LiSbS (P21/m, No. 11), Se at the S position (SeS), site fraction 1/8 / r²SCAN / calculated electronic gap between occupied and empty levels 0.000 eV
ferroelectric LN (R3c, No. 161), Zn at the Nb position (ZnNb), site fraction 1/8 / B3PW91 / calculated electronic gap between occupied and empty levels 2.320 eV / total magnetization of the cell 3 Bohr magnetons / maximum local spin moment 0.725 Bohr magnetons
In2AsSb (Pmc21, No. 26) / HSE06 / calculated electronic gap between occupied and empty levels 0.120 eV
In6P2AsSb3 (Pmm2), neutral Sb vacancy (site 3 of 3), 24-atom cell / LDA / calculated electronic gap between occupied and empty levels 0.000 eV